Simulation summary

Ti3Bi in Cmcm
functional: r2SCAN
elongation of the equilibrium crystal shape: 1.35
ECS flatness: 1.1
percentage of total facet area from the dominant form in the equilibrium morphology: 39.6 %
mean surface energy of the equilibrium morphology: 1.02 J/m²
formation energy at a particle size of 5 nm: 0.012 eV atom⁻¹